Calculated properties

compound  space group  case  method  remark  strain derivative of the defect formation energy, dE_f/dε, for biaxial tension in the (001) plane, q = -1, E_F at the VBM [meV/%]  dE_f/dε (uniaxial stress ∥ [100], tensile ε > 0, q = -1, E_F = E_VBM) [meV/%]
monoclinic hafnium oxide  P2₁/c  S atom occupying an O lattice site neighboring a Ta atom occupying a Hf lattice site, most favourable atomic arrangement for each defect charge  DD-r²SCAN  the supercell may bias an open shell's anisotropy; not checked against measurements  -304  -72